First-principles data

ZrPd<sub>3</sub> (Pm-3m, no. 221) | SCAN | near-Fermi-level density of states (DOS, window half-width ≈ 0.2 eV): 0.358 states/eV per atom | mean Fermi speed: 2.744 10⁵ m/s
Ir2Cu2Rh (C2/m) | HSE03 | near-Fermi-level density of states (DOS, window half-width ≈ 0.2 eV): 0.671 states/eV per atom
Zr<sub>8</sub>MgAl (P4/m, no. 83) | PET-OMat-S (machine-learned potential) | formation enthalpy: -0.1 eV per atom
Ba2Ca2IBr7 (Cm) | rVV10 | mean atomic volume: 38 Å3/atom
VWMoRu (F-43m) | r²SCAN | formation enthalpy: -0.1 eV per atom
YAlN<sub>2</sub> (P3m1, no. 156) | PET-OMat-S (machine-learned potential) (remark: without LO-TO splitting) | highest optical phonon frequency at Γ: 690 1/cm
Ca<sub>2</sub>Co<sub>3</sub>Au (R-3m, no. 166), +2% biaxial strain in the (10-10) plane | r²SCAN | computed E<sub>g</sub>: 0.0 eV
TiSnPtS<sub>6</sub> (R3, no. 146), +2.4% biaxial strain in the (0001) plane, other dimensions held | SevenNet-0+D3(BJ) (machine-learned potential) (remark: doubtful: it relaxed to a cell whose proportions differ from the given one's by over 8%) | strain energy E<sub>s</sub>: 9.214 meV per atom | ⟨σ<sub>∥</sub>⟩ (tension positive): 3.033 GPa